Computed values

rev-vdW-DF2//PBE0-D3(BJ) predicts that the gas-phase reaction TaCl4 → TaCl3 + Cl (remark: a ground state's spin is unsure) has a heat of reaction, ΔH, at 298 K of 429.4 kJ/mol.
PBE0-D3(BJ) gives the gas-phase reaction HfCl3(OEt) → HfCl3(OH) + C2H4 (remark: not checked against measurements) a ΔrH(298 K) of 84.3 kJ/mol and a reaction entropy at 298 K and 1 bar of 156 J/(mol K).